{"compound": "TiTa₂NbC₄", "space_group": "Pmm2", "method": "MACE-MPA-0 (machine-learned potential)", "bulk modulus [GPa]": 333}
{"compound": "Ag₃NbSe₂Te₂", "space_group": "Cmm2", "method": "SevenNet-0 (machine-learned potential)", "bulk modulus [GPa]": 21}
{"compound": "BaCa₂O₃", "space_group": "Immm", "method": "GGA-PBEsol", "bulk modulus [GPa]": 96}
{"compound": "Ba₃MgCd₂O₆", "space_group": "C2", "method": "CAM-B3LYP", "bulk modulus [GPa]": 79}
{"compound": "YIn", "space_group": "R3̄m", "method": "PET-OMAD-S (machine-learned potential)", "bulk modulus [GPa]": 59}
{"compound": "La₂Rh₃Pt", "space_group": "R3̄m", "method": "HSE", "bulk modulus [GPa]": 151}
{"compound": "Cd₂HgCu₂S₅", "space_group": "R3m", "method": "MACE-MPA-0 (machine-learned potential)", "bulk modulus [GPa]": 55}
{"compound": "Ga₄Se₃S₂", "space_group": "C2/m", "method": "GGA-PBEsol", "bulk modulus [GPa]": 56}
{"compound": "MnCoRuSn", "space_group": "Pmmm", "method": "GGA-PBEsol", "bulk modulus [GPa]": 201}
{"compound": "RbKNaAs", "space_group": "P6₃mc", "method": "GGA-PBEsol", "bulk modulus [GPa]": 16}
{"compound": "K₆OTe₂", "space_group": "Fm3̄m", "method": "GGA-PBEsol", "bulk modulus [GPa]": 14}
{"compound": "NaAcTe₂", "space_group": "P6₃/mmc", "method": "PET-MAD-S 1.6 (machine-learned potential)", "bulk modulus [GPa]": 26}
{"compound": "Zr₃SiO", "space_group": "Cmcm", "method": "GGA-PBEsol", "bulk modulus [GPa]": 168}
{"compound": "Mg₂Y₃Al", "space_group": "P3̄m1", "method": "GGA-PBEsol", "bulk modulus [GPa]": 52}
{"compound": "Cd₃Zn₃Se₅Te", "space_group": "P3m1", "method": "PET-MAD-S 1.6 (machine-learned potential)", "bulk modulus [GPa]": 51}
{"compound": "Sn₂PtS₄Se₂", "space_group": "P3m1", "method": "PET-OMat-S+D3(BJ) (machine-learned potential)", "bulk modulus [GPa]": 45}
{"compound": "Ca₃Pd₂Au", "space_group": "P4/mmm", "method": "GGA-PBEsol", "bulk modulus [GPa]": 61}
{"compound": "Pb₈Si₇C", "space_group": "R3m", "method": "GGA-PBEsol", "bulk modulus [GPa]": 49}
{"compound": "AgMgZnGaS₄", "space_group": "I4̄", "method": "SevenNet-0 (machine-learned potential)", "bulk modulus [GPa]": 59}
{"compound": "LiNbIrIn", "space_group": "F4̄3m", "method": "GGA-PBEsol", "bulk modulus [GPa]": 171}
{"compound": "MgZnSc₄O₈", "space_group": "R3m", "method": "GGA-PBEsol", "bulk modulus [GPa]": 161}
{"compound": "Sc3CoNi2", "space_group": "P4/mmm", "method": "SevenNet-0 (machine-learned potential)", "bulk modulus [GPa]": 118}
{"compound": "Cu2FeSiS4", "space_group": "I-42m", "method": "GGA-PBEsol", "remark": "not the ground state", "bulk modulus [GPa]": 93}
{"compound": "MnFe₂Co₃", "space_group": "P4/mmm", "method": "HSE", "bulk modulus [GPa]": 141}